First-principles data

Calculations on CsMnCoCl₆ (space group P312, No. 149) with PBEsol yield a density of 3.002 g/cm³, a mean distance to the nearest neighbour of 2.394 Å, a lattice constant a of 6.190 Å, a lattice constant c of 7.659 Å and a mean distance from the Co site to its 6 nearest neighbours of 2.238 Å.

Calculations on BaP (space group P6̄m2, No. 187) with r2SCAN yield a density of 4.119 g/cm³, a mean distance to the nearest neighbour of 2.827 Å, a lattice constant a of 5.082 Å, a lattice constant c of 6.068 Å and a mean distance from the P site to its first shell of neighbours of 2.337 Å.